DFT results

- molybdenum [No. 229], ordered alloy with Cr substituting for 1 of 16 Mo atoms, Mo15Cr cell in Pm-3m, no net charge, uniaxial-stress tension in [100], other stress components zero: DFT (r2SCAN) (remark: run without spin, though a magnetic state lies lower at the highest stress) transverse strain perpendicular to the loading direction and to [010] at 12.5% tensile strain -3.3 %, transverse strain perpendicular to the loading direction and to [010] at 13.8% tensile strain -3.8 %, transverse strain perpendicular to the loading direction and to [010] at 15% tensile strain -4.3 %
- tantalum trialuminide [No. 139], D022 structure, uniaxial tension along [001] at a constant hydrostatic pressure of 8 GPa, all other stress components relaxed, stress and strain measured from the hydrostatic state: DFT (r2SCAN) transverse strain ε_[100] under an applied tensile strain of 15% -1.7 %